Calculated properties

- Ru(0001)-(2×2)-O (0.25 ML, hcp sites), HfCl4 adsorbed on a full inhibitor layer of (dimethylamino)trimethylsilane (bound by SiMe3(NMe2) → SiC3H9* + C2H6N*; 1.1 per nm²), 1.76 nm² supercell: rev-vdW-DF2//r2SCAN+rVV10 (remark: not checked against measurements; the inhibitors move aside, over an unknown barrier) molecular adsorption energy, E(surface + molecule) − E(surface) − E(molecule) -1.80 eV
- W(110) (clean surface), MoO2Cl2 adsorbed on a full inhibitor layer of aniline (bound by aniline → C6H6N* + ½ H2; 2.7 per nm²), 1.48 nm² supercell: optB88-vdW//r2SCAN+rVV10 (remark: not checked against measurements) molecular adsorption energy, E(surface + molecule) − E(surface) − E(molecule) -2.46 eV
- amorphous SiO₂ with 4.1×10¹⁴ OH/cm², HfCl4 adsorbed on a full inhibitor layer of benzoic acid (bound by PhCOOH + OH* → C7H5O2* + H2O; 3.4 per nm²), less one molecule per cell,, 1.45 nm² supercell: HSE06-D3(BJ)//r2SCAN+rVV10 (remark: not checked against measurements; one patch of a glass that a learned potential made; the slab has a lower form) molecular adsorption energy, E(surface + molecule) − E(surface) − E(molecule) -1.62 eV
- clean (100) surface of TiN, MoCl5 adsorbed on a full inhibitor layer of phenylphosphonic acid (bound by PhPO3H2 → PC6H6O3* + ½ H2; 4.5 per nm²), 1.78 nm² supercell: rev-vdW-DF2//r2SCAN+rVV10 (remark: not checked against measurements; the adsorbed precursor is ionized, so this holds only at about one per cell) molecular adsorption energy, E(surface + molecule) − E(surface) − E(molecule) -1.49 eV
- amorphous HfO2 with 6.7 OH per nm², methoxo(methyl)bis(methylcyclopentadienyl)hafnium adsorbed on a full inhibitor layer of ethanol (bound by EtOH + OH* → C2H5O* + H2O; 5.9 per nm²), 1.19 nm² cell: rev-vdW-DF2//r2SCAN+rVV10 (remark: not checked against measurements; one patch of a glass that a learned potential made) molecular adsorption energy, E(surface + molecule) − E(surface) − E(molecule) -0.72 eV